| formula | symmetry | method | result |
|---|---|---|---|
| tetragonal MgAg<sub>4</sub> | I4/m, #87 | r2SCAN | bare conduction-electron plasma energy E<sub>p</sub> 8.63 eV; minimum principal-axis bare plasma energy ħω_p,min 8.46 eV; lowest plasmon energy 7.18 eV; plasmonic figure of merit −ε′/ε″ at 633 nm 8.2; absorptance averaged over the solar spectrum in the opaque limit 11 %; luminous transmittance of a 10 nm thick film 57 % |
| BaAu5Ge2 | Immm | r2SCAN | imaginary part of the interband dielectric function at 3 eV 11; imaginary part of the interband dielectric function at 5 eV 6.9 |
| orthorhombic Mg<sub>2</sub>(PO<sub>4</sub>)Cl | Pna2<sub>1</sub>, #33 | r2SCAN | electron occupation of the 3p subshell per phosphorus atom 1.0; DOS-weighted average of E − E<sub>VBM</sub> over occupied P 3p states -5.07 eV; electron occupation of the 2p subshell per oxygen atom 5.2; DOS-weighted average of E − E<sub>VBM</sub> over occupied O 2p states -2.80 eV; electron occupation of the 3p subshell per chlorine atom 5.8; DOS-weighted average of E − E<sub>VBM</sub> over occupied Cl 3p states -1.11 eV |
| cubic ScZrPdAu | F-43m, #216 | r2SCAN | mean atomic volume 19.0 Å^3/atom |
| cubic CrMnFeSi | F-43m, #216 | r2SCAN | Cr-3d N(E<sub>F</sub>) per eV per Cr atom 1.81; Mn-3d N(E<sub>F</sub>) per eV per Mn atom 0.53; Fe-3d N(E<sub>F</sub>) per eV per Fe atom 1.04; Si-3p N(E<sub>F</sub>) per eV per Si atom 0.10 |
| monoclinic NiCr<sub>2</sub>Se<sub>4</sub> | C2/m, #12 | r2SCAN shifted to the HSE06 gap | 589 nm index of refraction with vibration direction approximately normal to (100) 2.80; RI at 589 nm (along b) 3.73; refractive index at 9° from [001] at a wavelength of 589 nm 3.92 |
| monoclinic Cd<sub>5</sub>GeBr<sub>12</sub> | C2/m, #12 | r2SCAN+rVV10 | electron effective mass along a direction 3° from the reciprocal axis c* 0.50 m_0; effective electron mass m*<sub>e</sub> (⊥ to that direction) 0.39 m_0 |
| Y2CrTiO6 | P21/c | r2SCAN+U | T<sub>CW</sub> -21 K |